DFT results

According to r²SCAN-L, Ir4Ni2Pd3 (Immm) (remark: doubtful: it includes the strain energy of another functional's geometry) has an energy of mixing from Ir4Ni5 and Ir4Pd5 in the I4/mmm structure of 30.67 meV/atom.